Relaxed structures from a DFT study of In on Ga's site next to a vacancy of O in Ga2O3 (C2/m)

They can include metastable forms and reference structures, such as a clean host or a free molecule. Learned potentials proposed many of the starting structures, and made any amorphous part.

A periodic cell (Ga67InO101, charge +2), relaxed in HSE06:
169
Lattice="-3.3664 -4.563 -11.2802 -1.3865 -12.168 5.6401 -10.8923 6.084 -5.6401" pbc="T T T"
Ga -13.549 1.513 -15.249
O -13.107 -4.57 -13.469
O -13.452 -1.527 -13.517
O -13.103 1.519 -13.47
Ga -10.196 -3.03 -12.936
Ga -10.18 0 -12.943
O -9.199 -1.518 -12.652
O -9.219 -4.548 -12.645
Ga -13.459 -6.1 -12.321
Ga -13.439 -3.116 -12.248
Ga -13.434 0.064 -12.246
O -11.568 -3.015 -11.662
O -11.559 -0.026 -11.671
O -11.554 -6.083 -11.628
O -5.4 -4.578 -11.648
O -13.612 -7.604 -10.916
O -7.458 -6.09 -10.933
O -13.606 -4.568 -10.894
O -7.454 -3.059 -10.915
O -13.617 -1.52 -10.905
Ga -5.577 -6.077 -10.301
Ga -11.719 -10.657 -10.24
Ga -11.72 -7.606 -10.215
Ga -11.706 -4.567 -10.226
Ga -5.562 -3.073 -10.223
Ga -11.71 -1.521 -10.221
Ga -11.707 1.533 -10.219
O -3.65 -6.108 -9.889
O -9.798 -4.555 -9.915
O -9.794 -1.522 -9.921
O -9.782 1.522 -9.929
O -9.786 -7.61 -9.816
Ga -8.796 -9.154 -9.64
Ga -8.796 -6.064 -9.646
Ga -8.801 -3.037 -9.623
Ga -8.806 -0.007 -9.625
O -12.069 -12.18 -9.073
O -12.1 -9.152 -9.098
O -5.839 -7.615 -9.134
O -12.091 -6.072 -9.093
O -5.89 -4.598 -9.079
O -12.037 -3.044 -9.074
O -5.915 -1.567 -9.063
O -12.026 0.01 -9.081
O -12.028 3.052 -9.079
O -8.256 -9.241 -7.877
O -8.263 -5.976 -7.878
O -8.35 0.004 -7.851
O -8.329 -12.2 -7.849
Ga -4.593 -7.613 -7.843
O -8.34 -3.012 -7.845
Ga -5.445 -13.685 -7.299
Ga -5.494 -10.634 -7.3
Ga -11.706 -9.176 -7.324
Ga -11.694 -6.041 -7.318
Ga -5.501 -4.601 -7.292
Ga -11.578 -3.04 -7.295
Ga -5.464 -1.555 -7.288
Ga -11.569 0.01 -7.305
Ga -11.574 3.05 -7.315
O -10.811 -7.612 -7.052
O -4.484 -12.151 -7.003
O -10.599 -10.628 -7.015
O -10.601 -4.583 -7.012
O -4.492 -3.081 -6.993
O -10.597 -1.517 -7.012
O -10.583 1.534 -7.002
O -10.579 4.565 -7.012
O -4.48 -9.156 -6.916
O -4.477 -6.071 -6.914
Ga -8.674 -13.718 -6.683
Ga -8.672 -10.715 -6.687
In -8.809 -7.608 -6.737
Ga -8.681 -4.5 -6.688
Ga -2.587 -3.036 -6.676
Ga -8.692 -1.497 -6.681
Ga -8.663 1.519 -6.715
O -6.788 -13.707 -5.995
O -6.799 -10.652 -5.952
O -12.979 -9.157 -5.983
O -12.974 -6.066 -5.984
O -6.809 -4.569 -5.951
O -6.808 -1.51 -5.991
O -6.793 1.518 -5.974
O -8.842 -12.182 -5.277
O -8.855 -3.033 -5.272
O -2.724 -1.528 -5.267
O -8.857 0.018 -5.271
O -8.793 3.05 -5.331
O -8.763 -9.147 -5.217
O -8.773 -6.07 -5.211
O -2.721 -4.565 -5.246
Ga -6.951 -12.247 -4.583
Ga -13.107 -7.6 -4.596
Ga -6.97 -2.966 -4.582
Ga -6.978 0.033 -4.568
Ga -6.921 3.05 -4.596
Ga -6.979 -9.315 -4.403
Ga -6.991 -5.903 -4.402
O -5.035 -15.227 -4.264
O -5.086 -9.149 -4.275
O -11.159 -7.603 -4.31
O -5.098 -6.073 -4.281
O -11.18 -4.561 -4.286
O -5.067 -3.026 -4.254
O -11.182 -1.517 -4.274
O -5.064 0.02 -4.253
O -5.049 -12.186 -4.249
O -11.183 1.532 -4.248
Ga -10.123 3.033 -4.121
Ga -4.051 -13.705 -3.968
Ga -4.063 -10.666 -3.969
Ga -10.202 -9.128 -3.975
Ga -4.105 -7.608 -4.004
Ga -10.212 -6.073 -3.965
Ga -4.084 -4.55 -3.983
Ga -10.203 -3.038 -3.973
Ga -4.073 -1.503 -3.981
Ga -10.193 -0.005 -3.965
O -7.222 -7.61 -3.522
O -7.318 -1.479 -3.416
O -7.342 1.562 -3.418
O -7.329 -10.773 -3.34
O -7.336 -4.441 -3.341
O -3.594 -13.699 -2.192
O -3.608 -10.655 -2.199
O -9.694 -9.117 -2.224
O -3.633 -7.609 -2.232
O -9.7 -6.071 -2.212
O -3.619 -4.565 -2.219
O -9.751 -3.041 -2.198
O -3.599 -1.513 -2.214
O -3.579 1.511 -2.202
Ga -6.827 -7.607 -1.678
Ga -6.812 -10.693 -1.577
Ga -6.828 -4.521 -1.578
Ga -6.85 -1.498 -1.645
O -5.858 -9.137 -1.404
O -5.863 -6.073 -1.408
O -11.984 -4.563 -1.376
O -5.845 -12.216 -1.335
O -5.848 -3.005 -1.318
Ga -3.929 -9.126 -1.052
Ga -10.05 -7.588 -1.071
Ga -3.938 -6.092 -1.072
Ga -3.931 -3.035 -1.075
Ga -3.938 -0.001 -1.056
Ga -3.949 -12.177 -1.031
Ga -10.08 -4.555 -1.035
O -2.043 -9.121 -0.372
O -8.164 -7.598 -0.383
O -2.041 -6.079 -0.388
O -2.04 -3.046 -0.406
O -8.188 -4.55 -0.329
O -4.093 -7.597 0.346
O -4.102 -4.565 0.338
O -4.109 -10.635 0.364
O -10.239 -6.103 0.353
Ga -2.201 -7.61 1.045
Ga -2.217 -4.589 0.973
Ga -2.217 -10.642 1.052
O -6.417 -9.124 1.366
O -6.435 -6.098 1.362
Ga -5.433 -10.646 1.67
Ga -5.424 -7.608 1.655
O -2.527 -12.171 2.206
O -2.54 -9.125 2.204
O -2.526 -6.076 2.19
Ga -2.073 -12.168 3.979

A periodic cell (Ga67InO101), relaxed in HSE06:
169
Lattice="-3.3664 -4.563 -11.2802 -1.3865 -12.168 5.6401 -10.8923 6.084 -5.6401" pbc="T T T"
Ga -13.561 1.522 -15.257
O -13.1 -4.563 -13.501
O -13.108 -1.522 -13.484
O -13.106 1.519 -13.484
Ga -10.196 -3.02 -12.939
Ga -10.2 0.047 -12.939
O -9.217 -1.489 -12.651
O -9.215 -4.549 -12.65
Ga -13.439 -6.085 -12.348
Ga -13.424 -3.051 -12.328
Ga -13.423 0.003 -12.321
O -11.554 -6.089 -11.692
O -5.419 -4.566 -11.629
O -11.541 -3.04 -11.645
O -11.542 0.003 -11.643
O -13.627 -7.619 -10.944
O -7.464 -6.089 -10.911
O -13.604 -4.558 -10.939
O -7.462 -3.036 -10.915
O -13.594 -1.522 -10.915
Ga -11.74 -7.608 -10.273
Ga -11.719 -10.643 -10.228
Ga -5.573 -6.085 -10.231
Ga -11.713 -4.574 -10.238
Ga -5.577 -3.044 -10.226
Ga -11.706 -1.526 -10.227
Ga -11.704 1.528 -10.243
O -9.816 -7.607 -9.892
O -3.66 -6.085 -9.907
O -9.789 -4.564 -9.908
O -9.79 -1.522 -9.909
O -9.785 1.524 -9.912
Ga -8.821 -9.123 -9.63
Ga -8.818 -6.091 -9.64
Ga -8.805 -3.043 -9.618
Ga -8.808 0 -9.618
O -12.076 -6.093 -9.166
O -12.051 -12.161 -9.072
O -12.053 -9.132 -9.091
O -5.911 -7.606 -9.067
O -5.923 -4.571 -9.066
O -12.043 -3.051 -9.076
O -5.907 -1.518 -9.076
O -12.037 0.001 -9.078
O -12.04 3.041 -9.065
O -8.358 -12.151 -7.843
O -8.396 -9.098 -7.837
O -8.431 -6.128 -7.833
O -8.321 -3.041 -7.85
O -8.349 -0.001 -7.845
Ga -5.451 -10.651 -7.302
Ga -11.558 -9.008 -7.297
Ga -5.383 -7.608 -7.314
Ga -5.445 -4.563 -7.296
Ga -11.589 -3.094 -7.297
Ga -5.448 -1.521 -7.299
Ga -11.586 -0.022 -7.301
Ga -11.588 3.03 -7.291
In -11.387 -6.436 -7.243
O -4.466 -12.171 -7.018
O -10.611 -10.585 -7.011
O -4.445 -9.142 -7.015
O -4.444 -6.074 -7.007
O -10.557 -4.567 -6.984
O -4.465 -3.044 -7.008
O -10.603 -1.548 -7.017
O -10.602 1.507 -7.007
O -10.6 4.554 -7.01
Ga -8.691 -13.68 -6.686
Ga -8.705 -10.644 -6.679
Ga -8.684 -4.545 -6.685
Ga -2.542 -3.045 -6.681
Ga -8.69 -1.522 -6.691
Ga -8.688 1.521 -6.691
Ga -8.515 -7.62 -6.643
O -6.8 -13.681 -6.005
O -6.802 -10.629 -6.006
O -12.948 -9.144 -5.991
O -6.72 -7.608 -5.997
O -6.805 -4.588 -6.01
O -6.797 -1.523 -6.007
O -6.799 1.524 -6.007
O -13.005 -6.087 -5.913
O -8.849 -12.152 -5.276
O -8.842 -9.089 -5.285
O -8.845 -6.133 -5.282
O -2.711 -4.572 -5.271
O -8.841 -3.042 -5.271
O -2.744 -1.547 -5.266
O -8.851 0 -5.281
O -8.849 3.042 -5.277
Ga -6.952 -12.171 -4.596
Ga -6.924 -9.142 -4.568
Ga -13.143 -7.597 -4.575
Ga -6.932 -6.076 -4.572
Ga -6.963 -3.035 -4.593
Ga -6.964 0.008 -4.598
Ga -6.96 3.049 -4.588
O -5.05 -15.212 -4.263
O -5.039 -12.167 -4.273
O -5.023 -9.133 -4.265
O -11.178 -7.598 -4.35
O -5.031 -6.086 -4.261
O -11.185 -4.574 -4.264
O -5.057 -3.053 -4.262
O -11.186 -1.52 -4.278
O -5.054 0.005 -4.264
O -11.186 1.525 -4.271
Ga -4.053 -13.691 -3.979
Ga -4.03 -10.657 -3.979
Ga -10.203 -9.116 -3.987
Ga -4.039 -7.608 -3.976
Ga -10.194 -6.087 -3.974
Ga -4.046 -4.561 -3.976
Ga -10.206 -3.046 -3.992
Ga -4.08 -1.523 -3.975
Ga -10.199 0.001 -3.99
Ga -10.192 3.043 -3.98
O -7.294 -10.65 -3.432
O -7.277 -7.608 -3.437
O -7.302 -4.564 -3.437
O -7.29 -1.515 -3.444
O -7.295 1.529 -3.434
O -3.6 -13.69 -2.201
O -3.604 -10.648 -2.2
O -9.745 -9.12 -2.213
O -3.597 -7.605 -2.2
O -9.74 -6.093 -2.206
O -3.597 -4.561 -2.199
O -9.748 -3.05 -2.22
O -3.613 -1.519 -2.201
O -3.607 1.531 -2.201
Ga -6.83 -10.648 -1.653
Ga -6.836 -7.601 -1.653
Ga -6.839 -4.556 -1.66
Ga -6.831 -1.509 -1.674
O -5.847 -12.169 -1.367
O -5.851 -9.122 -1.372
O -5.85 -6.077 -1.373
O -11.997 -4.569 -1.364
O -5.851 -3.036 -1.365
Ga -10.086 -4.564 -1.054
Ga -3.926 -12.167 -1.038
Ga -3.933 -9.131 -1.041
Ga -10.076 -7.606 -1.037
Ga -3.933 -6.086 -1.045
Ga -3.935 -3.041 -1.046
Ga -3.937 0.007 -1.048
O -2.045 -9.131 -0.363
O -8.185 -7.603 -0.363
O -2.043 -6.083 -0.365
O -8.191 -4.563 -0.378
O -2.045 -3.042 -0.359
O -4.121 -10.625 0.371
O -4.097 -7.599 0.365
O -10.244 -6.09 0.359
O -4.099 -4.559 0.37
Ga -2.206 -7.614 1.041
Ga -2.206 -4.567 1.044
Ga -2.221 -10.668 1.052
O -6.437 -9.117 1.375
O -6.43 -6.083 1.369
Ga -5.453 -10.641 1.664
Ga -5.441 -7.602 1.659
O -2.569 -12.174 2.247
O -2.542 -9.132 2.203
O -2.549 -6.084 2.204
Ga -2.089 -12.177 4.004
Ga -2.086 -9.131 3.978

A periodic cell (Ga67InO101, charge +2), relaxed in DD-r2SCAN (26.5% exact exchange):
169
Lattice="-3.3153 -4.5262 -11.2031 -1.3831 -12.0698 5.6015 -10.7797 6.0349 -5.6015" pbc="T T T"
Ga -13.393 1.499 -15.15
O -12.957 -4.532 -13.381
O -13.297 -1.516 -13.427
O -12.953 1.504 -13.383
Ga -10.084 -3.007 -12.852
Ga -10.067 0 -12.859
O -9.109 -4.513 -12.567
O -9.089 -1.507 -12.574
Ga -13.311 -6.051 -12.239
Ga -13.292 -3.09 -12.168
Ga -13.287 0.061 -12.167
O -5.327 -4.542 -11.57
O -11.437 -2.992 -11.584
O -11.428 -0.027 -11.593
O -11.424 -6.035 -11.55
O -7.373 -6.042 -10.867
O -13.468 -7.544 -10.85
O -13.462 -4.532 -10.827
O -7.368 -3.036 -10.848
O -13.473 -1.509 -10.838
Ga -11.594 -10.572 -10.175
Ga -5.51 -6.029 -10.235
Ga -11.581 -4.531 -10.161
Ga -5.494 -3.049 -10.159
Ga -11.585 -1.511 -10.156
Ga -11.582 1.519 -10.155
Ga -11.594 -7.545 -10.15
O -9.689 -1.512 -9.855
O -9.677 1.507 -9.864
O -3.603 -6.063 -9.82
O -9.693 -4.519 -9.85
O -9.68 -7.55 -9.749
Ga -8.693 -9.083 -9.579
Ga -8.694 -6.015 -9.586
Ga -8.697 -3.014 -9.56
Ga -8.704 -0.01 -9.563
O -5.783 -7.555 -9.075
O -11.951 -12.084 -9.015
O -11.98 -9.079 -9.04
O -11.97 -6.024 -9.035
O -5.827 -4.561 -9.022
O -11.918 -3.022 -9.015
O -5.853 -1.556 -9.005
O -11.906 0.008 -9.023
O -11.908 3.026 -9.02
O -8.229 -12.103 -7.8
O -8.155 -9.174 -7.831
Ga -4.542 -7.553 -7.797
O -8.163 -5.922 -7.832
O -8.241 -2.988 -7.796
O -8.253 0.003 -7.801
Ga -5.44 -10.55 -7.255
Ga -11.589 -9.102 -7.279
Ga -11.577 -5.994 -7.273
Ga -11.463 -3.017 -7.25
Ga -11.454 0.008 -7.26
Ga -11.458 3.024 -7.269
Ga -5.447 -4.564 -7.246
Ga -5.407 -1.544 -7.243
O -4.43 -12.053 -6.962
O -10.485 -10.542 -6.974
O -10.694 -7.552 -7.01
O -10.488 -4.548 -6.97
O -4.438 -3.058 -6.952
O -10.484 -1.506 -6.971
O -10.47 1.521 -6.961
O -10.467 4.527 -6.971
O -4.43 -9.084 -6.876
O -4.426 -6.022 -6.873
In -8.703 -7.548 -6.7
Ga -8.569 1.507 -6.674
Ga -8.58 -13.609 -6.641
Ga -8.579 -10.631 -6.644
Ga -8.589 -4.463 -6.644
Ga -2.551 -3.014 -6.634
Ga -8.599 -1.485 -6.638
O -6.712 -13.599 -5.954
O -6.733 -1.496 -5.95
O -6.724 -10.571 -5.91
O -12.845 -9.084 -5.943
O -12.84 -6.019 -5.944
O -6.734 -4.528 -5.91
O -6.718 1.505 -5.935
O -8.704 3.025 -5.305
O -8.754 -12.087 -5.248
O -8.674 -9.076 -5.191
O -8.684 -6.021 -5.185
O -2.689 -4.53 -5.219
O -8.767 -3.008 -5.243
O -2.692 -1.517 -5.239
O -8.77 0.019 -5.243
Ga -6.88 -12.149 -4.556
Ga -12.978 -7.541 -4.57
Ga -6.901 -2.943 -4.554
Ga -6.851 3.025 -4.571
Ga -6.909 0.032 -4.542
Ga -6.908 -9.242 -4.378
Ga -6.92 -5.856 -4.377
O -11.051 -7.543 -4.283
O -5.045 -6.026 -4.254
O -11.071 -4.524 -4.259
O -4.983 -15.105 -4.237
O -4.996 -12.09 -4.221
O -5.033 -9.076 -4.248
O -5.016 -3.002 -4.225
O -11.074 -1.505 -4.247
O -5.013 0.019 -4.224
O -11.075 1.523 -4.218
Ga -10.013 3.008 -4.092
Ga -10.097 -9.056 -3.955
Ga -4.055 -7.547 -3.981
Ga -4.036 -4.515 -3.961
Ga -4.025 -1.492 -3.959
Ga -4.001 -13.596 -3.945
Ga -4.014 -10.582 -3.946
Ga -10.106 -6.024 -3.944
Ga -10.097 -3.013 -3.949
Ga -10.089 -0.005 -3.942
O -7.156 -7.55 -3.503
O -7.254 -1.467 -3.396
O -7.279 1.551 -3.398
O -7.261 -10.689 -3.32
O -7.27 -4.405 -3.322
O -3.548 -13.591 -2.181
O -3.563 -10.571 -2.189
O -9.591 -9.044 -2.216
O -3.588 -7.549 -2.222
O -9.597 -6.023 -2.203
O -3.574 -4.53 -2.21
O -9.649 -3.016 -2.188
O -3.554 -1.502 -2.204
O -3.534 1.497 -2.192
Ga -6.766 -7.547 -1.673
Ga -6.75 -10.609 -1.571
Ga -6.766 -4.486 -1.572
Ga -6.789 -1.487 -1.639
O -5.799 -9.064 -1.402
O -5.805 -6.025 -1.407
O -11.866 -4.527 -1.375
O -5.786 -12.12 -1.333
O -5.79 -2.982 -1.317
Ga -9.952 -7.528 -1.069
Ga -3.899 -6.044 -1.07
Ga -3.891 -3.012 -1.072
Ga -3.898 -0.002 -1.053
Ga -3.909 -12.08 -1.028
Ga -3.891 -9.054 -1.049
Ga -9.981 -4.519 -1.033
O -2.023 -9.049 -0.371
O -8.084 -7.538 -0.381
O -2.02 -6.031 -0.387
O -2.019 -3.023 -0.402
O -8.109 -4.514 -0.328
O -4.06 -7.537 0.335
O -10.148 -6.056 0.342
O -4.069 -4.53 0.327
O -4.075 -10.55 0.353
Ga -2.201 -10.557 1.039
Ga -2.186 -7.55 1.032
Ga -2.202 -4.553 0.962
O -6.363 -9.052 1.356
O -6.381 -6.051 1.352
Ga -5.372 -7.548 1.64
Ga -5.381 -10.561 1.655
O -2.517 -12.074 2.186
O -2.53 -9.052 2.185
O -2.515 -6.029 2.17
Ga -2.067 -12.07 3.946
Ga -2.072 -9.05 3.948

A periodic cell (Ga67InO101), relaxed in DD-r2SCAN (26.5% exact exchange):
169
Lattice="-3.3153 -4.5262 -11.2031 -1.3831 -12.0698 5.6015 -10.7797 6.0349 -5.6015" pbc="T T T"
Ga -13.402 1.509 -15.153
O -12.945 -4.527 -13.409
O -12.953 -1.51 -13.393
O -12.952 1.506 -13.393
Ga -10.083 -2.996 -12.852
Ga -10.087 0.046 -12.852
O -9.104 -4.513 -12.567
O -9.107 -1.478 -12.568
Ga -13.29 -6.037 -12.263
Ga -13.275 -3.027 -12.244
Ga -13.274 0.002 -12.237
O -11.423 -6.04 -11.607
O -11.41 -3.016 -11.562
O -11.41 0.001 -11.56
O -5.345 -4.529 -11.547
O -13.482 -7.558 -10.873
O -13.46 -4.522 -10.869
O -7.377 -6.04 -10.842
O -7.376 -3.012 -10.844
O -13.45 -1.51 -10.846
Ga -11.592 -10.558 -10.158
Ga -11.613 -7.547 -10.202
Ga -5.505 -6.037 -10.162
Ga -11.588 -4.537 -10.169
Ga -5.508 -3.019 -10.157
Ga -11.58 -1.514 -10.159
Ga -11.577 1.515 -10.174
O -9.709 -7.546 -9.825
O -3.61 -6.036 -9.838
O -9.683 -4.528 -9.839
O -9.683 -1.511 -9.839
O -9.678 1.511 -9.841
Ga -8.717 -9.051 -9.565
Ga -8.713 -6.042 -9.575
Ga -8.702 -3.019 -9.552
Ga -8.703 -0.001 -9.552
O -11.957 -6.043 -9.101
O -11.93 -12.065 -9.011
O -11.931 -9.06 -9.027
O -5.849 -7.545 -9.005
O -5.86 -4.534 -9.004
O -11.924 -3.026 -9.015
O -5.844 -1.506 -9.013
O -11.916 0 -9.016
O -11.919 3.015 -9.003
O -8.257 -12.055 -7.791
O -8.294 -9.026 -7.786
O -8.33 -6.079 -7.782
O -8.221 -3.017 -7.797
O -8.249 -0.002 -7.792
Ga -5.392 -10.566 -7.253
Ga -5.327 -7.547 -7.264
Ga -11.469 -0.023 -7.252
Ga -11.436 -8.936 -7.246
In -11.266 -6.387 -7.193
Ga -5.385 -4.526 -7.248
Ga -11.474 -3.07 -7.249
Ga -5.388 -1.509 -7.249
Ga -11.471 3.004 -7.243
O -4.41 -12.073 -6.974
O -10.496 -10.501 -6.966
O -4.39 -9.068 -6.971
O -4.389 -6.026 -6.962
O -4.408 -3.02 -6.963
O -10.49 -1.537 -6.972
O -10.488 1.494 -6.962
O -10.487 4.516 -6.965
O -10.444 -4.528 -6.941
Ga -8.596 -13.571 -6.64
Ga -8.608 -10.56 -6.635
Ga -8.431 -7.56 -6.6
Ga -8.588 -4.509 -6.641
Ga -2.504 -3.021 -6.637
Ga -8.596 -1.511 -6.645
Ga -8.592 1.507 -6.645
O -6.723 -13.572 -5.961
O -6.725 -10.544 -5.963
O -6.648 -7.547 -5.954
O -6.728 -4.552 -5.966
O -6.72 -1.511 -5.963
O -6.722 1.511 -5.963
O -12.81 -9.071 -5.949
O -12.867 -6.037 -5.871
O -8.753 -9.016 -5.253
O -8.757 -6.084 -5.251
O -8.759 -12.055 -5.244
O -2.678 -4.535 -5.24
O -8.751 -3.018 -5.239
O -2.71 -1.535 -5.235
O -8.761 -0.001 -5.249
O -8.759 3.016 -5.245
Ga -6.88 -12.073 -4.565
Ga -6.891 -3.012 -4.563
Ga -6.892 0.006 -4.567
Ga -6.888 3.023 -4.558
Ga -6.854 -9.068 -4.539
Ga -13.011 -7.536 -4.544
Ga -6.862 -6.029 -4.544
O -11.069 -7.537 -4.308
O -4.997 -15.089 -4.232
O -4.986 -12.069 -4.242
O -4.971 -9.06 -4.234
O -4.978 -6.037 -4.23
O -11.074 -4.537 -4.232
O -5.004 -3.03 -4.231
O -11.075 -1.508 -4.246
O -5.001 0.003 -4.233
O -11.076 1.513 -4.239
Ga -4.003 -13.581 -3.952
Ga -3.98 -10.571 -3.952
Ga -10.094 -9.044 -3.958
Ga -10.098 -3.021 -3.965
Ga -10.091 0.001 -3.962
Ga -10.085 3.018 -3.953
Ga -3.99 -7.548 -3.949
Ga -10.086 -6.037 -3.945
Ga -3.996 -4.526 -3.949
Ga -4.028 -1.512 -3.949
O -7.228 -10.564 -3.409
O -7.212 -7.547 -3.414
O -7.237 -4.529 -3.414
O -7.224 -1.504 -3.42
O -7.228 1.515 -3.411
O -3.555 -13.58 -2.187
O -3.559 -10.561 -2.186
O -9.64 -9.047 -2.198
O -3.552 -7.544 -2.186
O -9.635 -6.045 -2.19
O -3.551 -4.525 -2.185
O -9.644 -3.026 -2.206
O -3.566 -1.507 -2.187
O -3.561 1.518 -2.186
Ga -6.777 -4.52 -1.651
Ga -6.769 -1.497 -1.662
Ga -6.768 -10.563 -1.643
Ga -6.775 -7.54 -1.643
O -5.786 -12.071 -1.361
O -5.792 -9.048 -1.366
O -5.791 -6.029 -1.367
O -11.879 -4.534 -1.359
O -5.791 -3.013 -1.36
Ga -3.884 -12.068 -1.032
Ga -3.893 -9.057 -1.034
Ga -9.977 -7.546 -1.03
Ga -3.893 -6.037 -1.039
Ga -9.987 -4.528 -1.046
Ga -3.895 -3.017 -1.04
Ga -3.896 0.006 -1.041
O -2.023 -9.057 -0.356
O -8.104 -7.543 -0.357
O -2.021 -6.035 -0.359
O -8.11 -4.527 -0.371
O -2.023 -3.018 -0.354
O -4.085 -10.54 0.364
O -4.063 -7.538 0.358
O -10.15 -6.041 0.353
O -4.064 -4.523 0.362
Ga -2.203 -10.581 1.043
Ga -2.19 -7.552 1.033
Ga -2.189 -4.53 1.036
O -6.381 -9.046 1.368
O -6.375 -6.036 1.361
Ga -5.388 -7.543 1.647
Ga -5.399 -10.557 1.653
O -2.557 -12.076 2.23
O -2.53 -9.058 2.188
O -2.537 -6.035 2.189
Ga -2.078 -9.058 3.95
Ga -2.081 -12.079 3.975

A periodic cell (Ga67InO101, charge +2), relaxed in r2SCAN:
169
Lattice="-3.3555 -4.5596 -11.2827 -1.3864 -12.1589 5.6413 -10.8701 6.0794 -5.6413" pbc="T T T"
Ga -13.516 1.51 -15.256
O -13.066 -4.566 -13.476
O -13.413 -1.527 -13.52
O -13.061 1.516 -13.477
Ga -10.163 0 -12.953
Ga -10.179 -3.029 -12.946
O -9.196 -4.546 -12.658
O -9.176 -1.518 -12.665
Ga -13.431 -6.096 -12.327
Ga -13.412 -3.112 -12.256
Ga -13.406 0.061 -12.255
O -5.383 -4.575 -11.651
O -11.541 -3.014 -11.663
O -11.531 -0.027 -11.672
O -11.527 -6.08 -11.629
O -13.586 -7.6 -10.929
O -7.445 -6.087 -10.947
O -13.581 -4.567 -10.906
O -7.44 -3.059 -10.928
O -13.591 -1.52 -10.915
Ga -5.566 -6.074 -10.308
Ga -11.697 -10.65 -10.246
Ga -11.696 -7.601 -10.221
Ga -11.683 -4.565 -10.232
Ga -5.549 -3.071 -10.231
Ga -11.688 -1.522 -10.226
Ga -11.685 1.529 -10.226
O -3.645 -6.107 -9.889
O -9.78 -4.552 -9.917
O -9.776 -1.524 -9.923
O -9.764 1.518 -9.932
O -9.767 -7.606 -9.815
Ga -8.773 -6.059 -9.653
Ga -8.773 -9.15 -9.647
Ga -8.777 -3.036 -9.625
Ga -8.784 -0.01 -9.628
O -12.066 -12.173 -9.079
O -12.092 -9.145 -9.104
O -5.852 -7.61 -9.137
O -12.082 -6.069 -9.099
O -5.891 -4.594 -9.088
O -12.031 -3.044 -9.08
O -5.919 -1.566 -9.07
O -12.019 0.009 -9.087
O -12.021 3.048 -9.085
O -8.293 -12.193 -7.854
O -8.215 -9.244 -7.889
Ga -4.594 -7.608 -7.854
O -8.222 -5.964 -7.89
O -8.305 -3.011 -7.85
O -8.317 0.002 -7.856
Ga -5.491 -10.627 -7.31
Ga -11.685 -9.168 -7.331
Ga -11.672 -6.04 -7.326
Ga -5.497 -4.598 -7.302
Ga -11.56 -3.04 -7.304
Ga -5.458 -1.555 -7.297
Ga -11.551 0.008 -7.314
Ga -11.555 3.047 -7.324
O -10.782 -7.608 -7.059
O -4.474 -12.142 -7.014
O -10.575 -10.621 -7.026
O -10.577 -4.581 -7.022
O -4.482 -3.08 -7.004
O -10.574 -1.517 -7.023
O -10.56 1.532 -7.012
O -10.556 4.561 -7.023
O -4.477 -9.149 -6.92
O -4.473 -6.068 -6.918
In -8.771 -7.604 -6.75
Ga -8.656 -13.709 -6.689
Ga -8.654 -10.708 -6.691
Ga -8.663 -4.498 -6.692
Ga -2.579 -3.036 -6.683
Ga -8.674 -1.497 -6.687
Ga -8.644 1.517 -6.722
O -6.771 -13.7 -5.995
O -6.782 -10.65 -5.951
O -12.95 -9.15 -5.983
O -12.945 -6.064 -5.984
O -6.792 -4.561 -5.951
O -6.792 -1.506 -5.991
O -6.777 1.516 -5.975
O -8.829 -12.177 -5.287
O -2.718 -4.562 -5.258
O -8.842 -3.029 -5.282
O -2.721 -1.527 -5.278
O -8.844 0.019 -5.283
O -8.779 3.047 -5.345
O -8.75 -9.148 -5.23
O -8.76 -6.061 -5.225
Ga -6.938 -12.238 -4.587
Ga -13.084 -7.597 -4.601
Ga -6.959 -2.966 -4.586
Ga -6.968 0.031 -4.573
Ga -6.909 3.047 -4.602
Ga -6.967 -9.307 -4.41
Ga -6.979 -5.902 -4.41
O -5.027 -15.216 -4.266
O -5.077 -9.143 -4.274
O -11.142 -7.598 -4.31
O -5.089 -6.07 -4.28
O -11.161 -4.558 -4.288
O -5.06 -3.024 -4.253
O -11.164 -1.516 -4.275
O -5.057 0.02 -4.253
O -5.04 -12.179 -4.249
O -11.167 1.532 -4.246
Ga -10.097 3.03 -4.12
Ga -4.037 -13.696 -3.97
Ga -4.05 -10.66 -3.971
Ga -10.18 -9.123 -3.98
Ga -4.091 -7.603 -4.006
Ga -10.19 -6.069 -3.969
Ga -4.073 -4.548 -3.987
Ga -10.179 -3.035 -3.974
Ga -4.061 -1.502 -3.985
Ga -10.171 -0.005 -3.968
O -7.227 -7.606 -3.528
O -7.324 -1.479 -3.421
O -7.349 1.562 -3.423
O -7.331 -10.766 -3.346
O -7.339 -4.44 -3.347
O -3.569 -13.691 -2.196
O -3.584 -10.648 -2.204
O -9.659 -9.111 -2.231
O -3.608 -7.605 -2.236
O -9.664 -6.068 -2.218
O -3.595 -4.564 -2.226
O -9.717 -3.039 -2.203
O -3.575 -1.513 -2.22
O -3.556 1.509 -2.208
Ga -6.821 -7.603 -1.685
Ga -6.844 -1.498 -1.654
Ga -6.804 -10.686 -1.586
Ga -6.821 -4.52 -1.587
O -5.845 -9.131 -1.414
O -5.851 -6.07 -1.418
O -11.96 -4.561 -1.387
O -5.833 -12.208 -1.346
O -5.837 -3.004 -1.328
Ga -3.922 -9.121 -1.057
Ga -10.031 -7.583 -1.078
Ga -3.93 -6.089 -1.078
Ga -3.924 -3.034 -1.082
Ga -3.93 -0.002 -1.062
Ga -3.94 -12.169 -1.037
Ga -10.06 -4.553 -1.041
O -2.038 -9.116 -0.37
O -8.147 -7.594 -0.381
O -2.036 -6.077 -0.388
O -2.035 -3.046 -0.404
O -8.171 -4.548 -0.329
O -4.091 -7.592 0.336
O -10.226 -6.1 0.342
O -4.1 -4.563 0.326
O -4.106 -10.628 0.353
Ga -2.216 -10.635 1.048
Ga -2.2 -7.606 1.04
Ga -2.217 -4.586 0.969
O -6.41 -9.118 1.367
O -6.429 -6.096 1.364
Ga -5.421 -10.639 1.669
Ga -5.411 -7.603 1.655
O -2.543 -12.163 2.201
O -2.555 -9.119 2.199
O -2.539 -6.073 2.183
Ga -2.078 -12.159 3.971
Ga -2.083 -9.116 3.974
